VW2B2 (#127), Ga incorporated on the B sublattice, 1 in 12 | DFT-PBEsol | substitution energy E_sub 3.0 eV
ZnIn5Te8 (#5), neutral native Zn interstitial, 28-atom cell | DFT-r2SCAN | maximum host-atom displacement Δr_max 1.659 Å
Cd4Sn5GeO16 (#2), neutral O vacancy (site 2 of 8), 52-atom cell, from the pure elements | DFT (LDA) (remark: doubtful: it includes the strain energy of another functional's geometry) | ΔE_f 3.8 eV
Ti5RhSb2 (#140), (101) slab, 4.6 Å film | DFT-r2SCAN | electron work function 4.3 eV
SrI4 (P-1), neutral I interstitial, 30-atom cell, I-rich | SevenNet-l3i5 (machine-learned potential) | ΔE_f 0.3 eV
2H-WS2, Lu incorporated on the W sublattice, 1 in 8 | SevenNet-l3i5+D3(BJ) (machine-learned potential) | substitution energy E_sub -0.6 eV
Mg7In2 (#162) | MS0 | computed band gap 0.0 eV
Pd7Cu5, (100) film, about 7 Å thick ({10-10} on the underlying hexagonal axes), with Li for the outermost Cu | DFT-r2SCAN | average DOS within approximately ±0.2 eV of the Fermi level 1.234 states/eV per atom
WSnS2Te2 (Cm) | rVV10 | bulk elastic modulus 26 GPa
L12 TiPt3 (Pm-3m), Cu substituting for Ti, 1 in 8 | optB88-vdW (remark: doubtful) | average DOS within approximately ±0.4 eV of the Fermi level 0.499 states/eV per atom
CdZn3Se2Te2 (#156) | Stillinger-Weber (force field) | elastic stiffness coefficient c44 26.45 GPa | ν_VRH 0.312 | longitudinal sound velocity v_l (polycrystalline) 4.285 km s⁻¹ | v_t (polycrystal) 2.238 km s⁻¹ | Debye temperature from elastic constants 249.5 K
ordered LaAl0.5Ga0.5 (#63) | DFT-PBEsol | bulk elastic modulus 60 GPa
LaAg3Zn2 (#194), (10-10) slab, 3.9 Å film | DFT-HSE06 (remark: doubtful: it includes the strain energy of another functional's geometry) | surface energy σ 0.9 J/m²
Ba2ZnO3 (C2/c), H substituting for O (site 1 of 4), 1 in 12 | DFT-PBEsol | substitution energy E_sub 4.7 eV
antifluorite Ca2Sn, (110) slab, 10.6 Å film | PBEsol+D3(BJ) | E_vac − E_CBM 2.2 eV
CaAg2Sn (#59), (100) slab, 12.2 Å film | HISS (remark: doubtful: it includes the strain energy of another functional's geometry) | surface energy σ 0.7 J/m²